First-principles data

## CuV$_{2}$F$_{12}$, oxygen incorporated on the fluorine sublattice ($\mathrm{O_{F}}$) (site 6 of 6) in a sheet, 2.08% O doping
DFT (PBEsol) results
total spin moment m$_{s}$ of the cell: 5 μ_B
largest atomic spin magnetic moment: 0.877 μ_B

## CsFe2S3 (space group C2/m), neutral S vacancy (6-fold site), 24-atom cell
DFT (PBEsol) results
total spin moment m$_{s}$ of the cell: 0.000 μ_B
largest atomic spin magnetic moment: 1.983 μ_B

## SnGeO4 (space group Cmmm), Al substituting for Sn, 25% Al
MS0 results
remark: doubtful
total spin moment m$_{s}$ of the cell: 0.185 μ_B
largest atomic spin magnetic moment: 0.063 μ_B

## C54 RuAl$_{2}$, iron incorporated on the aluminum sublattice ($\mathrm{Fe_{Al}}$), substituted fraction x = 1/32
AK13 results
total spin moment m$_{s}$ of the cell: 4.927 μ_B
largest atomic spin magnetic moment: 3.295 μ_B

## Sr2Bi2O5 (space group Pnma), Ge substituting for Bi (site 1 of 2), 1 in 8
r2SCAN meta-GGA results
total spin moment m$_{s}$ of the cell: 1 μ_B
largest atomic spin magnetic moment: 0.126 μ_B

## orthorhombic Cu$_{2}$SiS$_{3}$ (space group Cmc2$_{1}$, #36), cobalt incorporated on the silicon sublattice ($\mathrm{Co_{Si}}$), 25% Co doping
PBEsol+U results
remark: doubtful: the moment doesn't fit the electron count, so bands are partly filled on this k-mesh
total spin moment m$_{s}$ of the cell: 3.107 μ_B
largest atomic spin magnetic moment: 2.423 μ_B

## 3R-silver indium oxide, rhodium incorporated on the silver sublattice ($\mathrm{Rh_{Ag}}$), substituted fraction x = 1/7
r2SCAN+rVV10 results
total spin moment m$_{s}$ of the cell: 2.004 μ_B

## triclinic Y$_{6}$RuI$_{10}$ (space group P$\bar{1}$, #2), neutral yttrium vacancy ($\mathrm{V_{Y}}$) (site 2 of 3), calculated in a cell of 34 atoms
r2SCAN meta-GGA results
total spin moment m$_{s}$ of the cell: 3 μ_B
largest atomic spin magnetic moment: 0.218 μ_B

## TeO3 (space group P6322), Ta substituting for Te, 1 in 12
r2SCAN meta-GGA results
total spin moment m$_{s}$ of the cell: 1 μ_B
largest atomic spin magnetic moment: 0.091 μ_B

## tetragonal barium indium oxide (Ba$_{2}$In$_{2}$O$_{5}$) (space group P4/mmm, #123), cadmium incorporated on the indium sublattice ($\mathrm{Cd_{In}}$), substituted fraction x = 1/8
TASK results
remark: doubtful: the moment doesn't fit the electron count, so bands are partly filled on this k-mesh
total spin moment m$_{s}$ of the cell: 0.557 μ_B
largest atomic spin magnetic moment: 0.074 μ_B

## trigonal CsYSnCl$_{6}$ (space group P312, #149), selenium incorporated on the chlorine sublattice ($\mathrm{Se_{Cl}}$), 16.7% Se doping
TM results
total spin moment m$_{s}$ of the cell: 1 μ_B
largest atomic spin magnetic moment: 0.295 μ_B

## monoclinic LiFeAs$_{2}$O$_{7}$ (space group C2, #5), bismuth incorporated on the arsenic sublattice ($\mathrm{Bi_{As}}$), substituted fraction x = 1/6
r2SCAN meta-GGA results
total spin moment m$_{s}$ of the cell: 15 μ_B
largest atomic spin magnetic moment: 4.146 μ_B